Simulation summary

triclinic C<sub>18</sub>H<sub>22</sub>N<sub>2</sub>O<sub>4</sub> (No. 2) | r2SCAN+rVV10 | hole mass 17° off the bc-plane normal 14 m0 | hole effective mass at 16° from [11−1] 21 m0
monoclinic Fe3 O13 P3 Zn1 (No. 11) | r2SCAN+U | hole effective mass along the b axis 1.5 m0
monoclinic thallium bismuth neptunium selenide Tl<sub>3</sub>Bi<sub>2</sub>NpSe<sub>6</sub> (No. 12) | r2SCAN+rVV10 | hole effective mass at 6° from the normal to the ab plane 2.9 m0 | hole effective mass along the b axis 5.7 m0 | hole effective mass at 6 degrees from the crystallographic a direction 9.0 m0
orthorhombic Ge1 K2 S5 Zr1 (No. 36) | r2SCAN+rVV10 | hole mass along the a-axis 0.45 m0 | m<sub>h</sub>* along c 8.5 m0 | hole effective mass along the b axis 18 m0
monoclinic Am1 Cs1 P1 S4 (No. 11) | r2SCAN+rVV10 | hole effective mass along the b axis 1.8 m0
tetragonal potassium strontium tin selenide K<sub>2</sub>SrSnSe<sub>4</sub> (No. 121) | r2SCAN+rVV10 | basal-plane hole effective mass 0.97 m0 | m<sub>h</sub>* along c 4.8 m0
orthorhombic Mn1 S1 Se4 Zn4 (No. 44) | r2SCAN | hole effective mass along the b axis 0.49 m0 | m<sub>h</sub>* along c 1.1 m0 | hole mass along the a-axis 5.7 m0
C10H20N6NiO8S2 (P-1) | r2SCAN+rVV10 | hole effective mass at 7° from [101] 4.7 m0 | hole effective mass at 21 degrees from the crystallographic a direction 48 m0